Calculated properties

Q: What does r2SCAN+rVV10 give for the band of the rock of SiH3 bonded to Si (2 modes per cell) at the reacting site after the step Si2H6(g) → SiH3* + SiH3* (at neighbouring atoms of two dimers in one row (bare Si and bare Ge)) on otherwise H-terminated Si(001)-2×1 (2.4 nm² cell) (remark: the product may have lower forms)?
A: The lowest harmonic normal-mode frequency within the band is 515 cm⁻¹ and the ν̃_harm of the band's highest-wavenumber component is 527 cm⁻¹.

Task: estimate the r2SCAN+rVV10 result for an antipolar Pbca Hf₀.₅Zr₀.₅O₂ (201) slab in vacuum (7 cation layers) (indexed on a 10.0 × 5.2 × 5.1 Å cell, Hf and Zr in alternate planes, bare) (remark: not checked against measurements).
Answer: average bond length d_avg in cation layer 1 counted from the side where the vacuum level is higher 2.054 Å, average bond length d_avg in cation layer 2 counted from the side where the vacuum level is higher 2.138 Å, average bond length d_avg in cation layer 3 counted from the side where the vacuum level is higher 2.159 Å, average bond length d_avg in cation layer 4 counted from the side where the vacuum level is higher 2.155 Å, average bond length d_avg in cation layer 5 counted from the side where the vacuum level is higher 2.155 Å and average bond length d_avg in cation layer 6 counted from the side where the vacuum level is higher 2.132 Å

Task: estimate the HSE06-D3(BJ)//r2SCAN+rVV10 result for the reaction BCl3(g) → BCl2* + Cl* (dissociative adsorption; the two halves go to neighbouring atoms of two dimers in one row) at whichever two nearby dimer atoms give the lowest path (bare Ge and bare Ge) on clean Ge(001) 2×1 (2.56 nm² cell) (remark: not checked against measurements).
Answer: E_ads of the unreacted molecule (negative = bound) -1.08 eV and E_rxn (product vs. separated reactants) -1.37 eV

Q: What does PBEsol give for layered hexagonal Al₀.₇₅Sc₀.₂₅N co-doped with 8.33 cat% Zn and 8.33 cat% Si, held flat (stress-free, one quasi-random Al28Sc12Si4Zn4N48 cell) (remark: not checked against measurements)?
A: The a-axis length is 3.395 Å and the cell length c is 4.267 Å.

Task: estimate the r2SCAN+rVV10 result for a shorted capacitor of wurtzite Al0.67Sc0.33N (0001) between Al(111) electrodes (16 cation planes thick, ordered alloy with zigzag chains of the rarer cation, fcc Al strained to fit the film, abrupt single-domain model, planes counted from the interface that the polarization points away from) (remark: not checked against measurements; an electrode reconstructed).
Answer: cation ⟨q_Bader⟩ in cation layer 13 2.23 e, cation ⟨q_Bader⟩ in cation layer 14 2.23 e, cation ⟨q_Bader⟩ in cation layer 15 2.23 e and cation ⟨q_Bader⟩ in cation layer 16 2.06 e

Task: estimate the r2SCAN + a Boltzmann size-effect model result for FeB-type TiSi (space group Pnma) ((111) top surface, current along [01-1], single crystal with fully diffuse surfaces) (remark: not checked against measurements; its bulk resistivity comes from a calculation that missed its lab check).
Answer: thin-film resistivity at 295 K and 5 nm thickness 49.7 μΩ cm, thin-film resistivity at 295 K and 10 nm thickness 35.7 μΩ cm and thin-film resistivity at 295 K and 20 nm thickness 27.9 μΩ cm

Task: estimate the r²SCAN result for an O atom (bonded to 2 Ga and 2 Zn; to 2 Ga and 1 Zn without the defect; 2.80 Å from the defect) at an O vacancy holding one H (charge -1; as H on metal; the missing O was bonded to 1 In, 1 Ga and 2 Zn; nearest metals Zn at 1.6 Å, In at 1.6 Å, Zn at 2.1 Å, Zn at 2.4 Å and Ga at 2.9 Å) in amorphous 1:1:4 indium-gallium-zinc oxide (remark: not checked against measurements; a learned potential made the glass; it may ionize in a larger cell; metals trap two of the electrons, and in HSE06 such forms are almost never as stable as charge +1; without the cell's charged background, about 0.2 eV higher per unit of positive charge; with the core hole its sign may differ).
Answer: O 1s binding energy shift without final-state effects, relative to the O average in the defect-free film -0.03 eV and initial-state oxygen 1s core-electron binding energy minus that of the same atom without the defect -0.13 eV

Task: estimate the ωB97M-V//PBE0-D3(BJ) result for the gas-phase reaction Co(EtCp)2 → Co(EtCp)(CH3) + cyclo[C(CH2)CHCHCHCH] (remark: this method missed its lab check on main-group barriers; a ground state's spin is unsure; a bond opens before this saddle, over an unknown barrier; the products need a change of spin).
Answer: one-step enthalpy of activation, 298 K 261.2 kJ mol⁻¹

Task: estimate the r2SCAN+rVV10 result for the reaction phenol → OPh* + H* (by O-H scission, opening one of the surface's Si-O bonds) on methylated a-SiO₂ representing SiOCH, with surface densities of 2.8 nm⁻² for Si-CH₃ and 1.4 nm⁻² for OH (1.45 nm² cell) (remark: not checked against measurements; one patch of a glass that a learned potential made; the slab may have a lower form).
Answer: energy change of reaction from isolated reactants to adsorbed products -0.87 eV

Q: What does ωB97X-D3(BJ) give for the transition state of the gas-phase ligand exchange Si(CH3)3(N(CH3)2) + AlCl3 → SiCl(CH3)3 + Al(N(CH3)2)Cl2 (singlet path)?
A: The unsigned imaginary frequency νi is 144 cm⁻¹ and the Hirshfeld group charge Q of the atoms originating from the first reactant is 0.08 e.

Task: estimate the rev-vdW-DF2 result for a 5-layer stack of BN in Ab Bc Ca Ab Bc stacking (sites lettered from the bottom, anions in capitals) (remark: not checked against measurements).
Answer: VBM relative to the vacuum level above -5.480 eV and vacuum-aligned CBM (top-side vacuum reference) -1.604 eV

Q: What does r2SCAN+rVV10 give for the reaction Mo(NMe2)4 → Mo(NMe2)3* + NMe2* (Mo(NMe2)4 = tetrakis(dimethylamido)molybdenum) at a full inhibitor layer of bis(dimethylamino)dimethylsilane (bound by SiMe2(NMe2)2 → SiC6H17N2* + ½ H2; 2.0 per nm²), less one molecule per cell, on clean molybdenum (110) surface (1.54 nm² cell) (remark: not checked against measurements; the inhibitors move aside, over an unknown barrier)?
A: The energy change of reaction from isolated reactants to adsorbed products is -1.94 eV.

Q: What does r²SCAN give for an In atom (with a share of the trapped electrons; neighbours O at 2.16, 2.18, 2.32 and 2.36 Å; nearest metal In at 2.90 Å; 5.51 Å from the defect) at interstitial H (charge -1; as a hydroxyl; nearest metals In at 2.6 Å, In at 2.6 Å, Zn at 2.7 Å, Zn at 2.8 Å and Zn at 3.0 Å) in amorphous 2:1:2 indium-gallium-zinc oxide (remark: not checked against measurements; a learned potential made the glass; it may ionize in a larger cell; metals trap two of the electrons, and in HSE06 such forms are almost never as stable as charge +1; includes a lasting rearrangement of the glass; without the cell's charged background, about 0.2 eV higher per unit of positive charge; with the core hole its sign may differ)?
A: The In 1s binding energy shift without final-state effects, relative to the In average in the defect-free film is 0.32 eV and the initial-state indium 1s core-electron binding energy minus that of the same atom without the defect is -0.10 eV.

Q: What does r2SCAN with semicore states give for a Zn atom (bonded to 4 O at 1.85 to 2.11 Å) in glassy InGaZnO₄ (defect-free, quenched sample 4) (remark: such values missed their lab check; a learned potential made the glass)?
A: The ⁶⁷Zn quadrupole coupling C_Q (eQV_zz/h) is -31.3 MHz.

Task: estimate the harmonic transition-state theory on rev-vdW-DF2 result for the reaction Ru(cyclo[C(C(CH3)2)CHCHC(CH3)CHCH])* → Ru* + cyclo[C(C(CH3)2)CHCHC(CH3)CHCH]* on Ru(0001) (remark: this method missed its lab check on barriers; the barrier may be too low, as DFT didn't follow the whole path).
Answer: decadic logarithm of the forward rate coefficient in s⁻¹ at 200 °C 7.6, decadic logarithm of the forward rate coefficient in s⁻¹ at 300 °C 8.3, decadic logarithm of the forward rate coefficient in s⁻¹ at 400 °C 8.8 and log10 of the reverse reaction rate per site in s⁻¹ at unit coverages and 300 °C 5.0

Q: What does ωB97M-V/SMD//B3LYP-D4 give for the breaking of the Al-N bond in a cluster model of AlN, Al(OH)₂(H₂O)-NHAl(OH)₂(H₂O), on reaction with OH⁻ in the aqueous phase (3 further explicit waters, etchant at 1 mol/L, hydrolysis) (remark: this method missed its lab check; includes the metal's uptake of water; the metal may hold too few waters; forms with a further bridge, which can be much lower, were left out)?
A: The free energy of the pre-reaction complex with respect to the isolated reactants at 25 °C is -56.5 kJ mol⁻¹, the G(TS) − ΣG(isolated reactants) for Al–N bond cleavage at 25 °C is -7.0 kJ mol⁻¹ and the free energy of the product complex with respect to the isolated reactants at 25 °C is -86.4 kJ mol⁻¹.

Q: What does r2SCAN+rVV10 on r2SCAN geometries give for an excess In atom in non-crystalline Si₂N₂O (Fermi level at mid-gap) (remark: not checked against measurements; a learned potential made the glass)?
A: The most stable charge state is 1 e.

Task: estimate the PBEsol result for tantalum- and nitrogen-doped TiO₂ anatase (2 Ta in place of titanium and 2 N in place of oxygen in 8 formula units) (lowest arrangement found, stress-free, space group P2221, the ideal anatase cell's axes a ≤ b, single domain at 0 K and fixed strain) (remark: the same calculation in r2SCAN+rVV10 missed its lab check).
Answer: b-axis relative permittivity between −1 and +1 MV/cm 66.2, ΔPb from 0 to 1 MV/cm (E ∥ b) 5.77 μC cm⁻² and ESD at 1 MV/cm along b 2.85 J/cm³

Q: What does LDA on r2SCAN geometries give for the (0001) intrinsic stacking fault with ...ABABCBCB... stacking in ZnO (space group P6₃mc, #186) (under 3% tensile strain along the plane's normal, counting the work against that constant stress) (remark: not checked against measurements)?
A: The fault energy per unit area is 20.8 mJ/m².

Q: What does PBE0-D3(BJ)/SMD//B3LYP-D4 give for aqueous In-P scission with HCl as the etching species (InCl₂(H₂O)-PH₂ cluster for InP) (3 further explicit waters, etchant at 1 mol/L, its parts already together, a path on which the metal first binds the new group) (remark: this method missed its lab check; includes the metal's uptake of water; the metal may hold too few waters)?
A: The free energy of the product complex with respect to the isolated reactants at 25 °C is -9.6 kJ mol⁻¹.

Task: estimate the DLPNO-CCSD(T)/CBS//B3LYP-D4 plus ωB97M-V/SMD solvation with no outer waters result for the aqueous-phase conversion of [Sb(HO₂)(OH)₅]⁻ to [Sb(HO₂)₂(OH)₄]⁻ by H₂O₂ with release of H₂O (ligand, in any protonation state: peroxide) (remark: not checked against measurements, and ωB97M-V/SMD's mean absolute error on binding constants is 8.1 log units).
Answer: log K at 25 °C -0.9

Q: What does ωB97X-D3(BJ) give for gaseous AsH2(SiMe3)⁺ (doublet, cation of: (trimethylsilyl)arsine)?
A: The vibrational zero-point energy is 3.457 eV.

Q: What does DD-PBE0 on r2SCAN geometries give for an interstitial Li atom in a-SiOₓ (x = 1.75) (charge +1, mean over cells) (remark: not checked against measurements; the glass is a bond-switching model)?
A: The barrier for 10 Å migration out of its deepest site is 0.71 eV.

Q: What does r²SCAN give for the Σ9 (114)[1-10] symmetric tilt grain boundary in fcc Al (remark: this method missed its lab check)?
A: The grain boundary formation energy is 0.528 J/m² and the interface excess volume per area is 0.39 Å.

Q: What does r2SCAN-D4/SMD//B3LYP-D4 give for aqueous Si-O scission with H₃PO₄ as the etching species (Si(OH)₂F-OSiH₃ cluster for SiO₂) (3 further explicit waters, etchant at 1 mol/L, associative path) (remark: this method missed its lab check)?
A: The maximum Gibbs energy rise from the reactants or any minimum to a later transition state at 25 °C is 61.5 kJ mol⁻¹ and the log10 of the per-bond transition state theory rate in s⁻¹ at 25 °C in 1 M etchant is 2.0.

Q: What does RPBE ΔSCF on r2SCAN+rVV10 geometries give for a surface Ni atom (bonded to 6 Al and 4 Ni, and to Cl and Ga of the adsorbate; 0.1 Å below the adsorbate-free surface's top heavy atom) beside reacted GaCl3 (split into Cl2Ga (on Al and Ni) and Cl (on Al and Ni)) on clean NiAl(110) (coverage 1.08 per nm²) (remark: its lab check passed, but had no case like this; other products may be lower)?
A: The Ni 2p3/2 BE (vs. EF, one-point calibration to experiment) is 852.54 eV and the Ni 2p3/2 binding energy shift relative to the substrate peak is -0.34 eV.

Q: What does r2SCAN+rVV10//rev-vdW-DF2 give for the reaction AlH3(N(CH3)3)* → AlH3* + N(CH3)3* on Ir(111) precovered with 11.6 F per nm² (1.03 nm² cell) (remark: the same calculation in rev-vdW-DF2 missed its lab check on clean surfaces' barriers; it may split as it lands; only an estimate, as no saddle converged)?
A: The energy barrier for the surface reaction from the adsorbed initial state is 3.23 eV.

Q: What does CCSD(T)//PBE0-D3(BJ) give for the gas-phase reaction Zr(vinyl)4 → ZrH(vinyl)3 + C2H2 (remark: not checked against measurements)?
A: The molar enthalpy of reaction, Δ_rH_m, at 298 K is 166.8 kJ mol⁻¹.

Task: estimate the PW6B95-D3(BJ)//ωB97X-D3(BJ) result for the gas-phase insertion SnCl4 + SiCl2 → Sn(SiCl3)Cl3 (remark: the same calculation in ωB97M-V missed its lab check on activation energies).
Answer: H(TS) − H(separated reactants) at 298 K on the singlet (S = 0) surface -11.2 kJ mol⁻¹

Task: estimate the r2SCAN+rVV10 result for an F atom (bonded to C; one of 3 alike) of gaseous trifluoromethane (CHF3) (isolated molecule).
Answer: length of the F–C bond 1.34 Å

Task: estimate the r²SCAN result for an O atom (bonded to 4 Zn at 1.94 to 2.02 Å) in amorphous 1:3:6 indium-gallium-zinc oxide (defect-free, quenched sample 4) (remark: such values missed their lab check; a learned potential made the glass).
Answer: ¹⁷O quadrupolar coupling constant C_Q -2.21 MHz and η (EFG) 0.74

Q: What does PBEsol give for polar o-ZrO₂ with 6.25% of the cations replaced by Gd and 1.56% of the O sites left vacant as compensation ((001) film at +1% biaxial strain, one quasi-random Zr30Gd2O63 cell, single domain, axis 1 the long one and 3 along the polarization as counted from fluorite) (remark: not checked against measurements)?
A: The C44 is 71 GPa, the C55 is 67 GPa and the C66 is 97 GPa.